First-principles data

Formula, System, Theory, Remark, Initial-state O 1s binding-energy shift (relative to its element's mean in the defect-free film) [eV], Initial-state O 1s binding-energy shift (relative to the same atom without the defect) [eV]
amorphous InGaZnO4 (cooled at 3 K/ps), "O atom (bonded to 2 In and 2 Zn; 2.46 Å from the defect) at an O vacancy holding two H (charge 0; as two H on metals; the missing O was bonded to 2 In and 1 Zn; nearest metals In at 2.0 Å, In at 2.1 Å, Zn at 2.2 Å, Ga at 2.9 Å and Zn at 3.3 Å)", r²SCAN, not checked against measurements; a learned potential made the glass; with the core hole its sign may differ, 0.25, 0.56